Nb2CAs MAX phase [P63/mmc] by r2SCAN meta-GGA → cohesive energy 6.58 eV per atom
TaMn2 [P6_3/mmc] by r2SCAN meta-GGA → cohesive energy 4.88 eV per atom